Computed values

| formula | symmetry | method | modulus of rigidity [GPa] | modulus of elasticity [GPa] |
|---|---|---|---|---|
| HfLu2S5 | P-1 | r2SCAN+D4 | 24 | 58 |
| MnLiSe2 | P-3m1 | r²SCAN | 12 | 34 |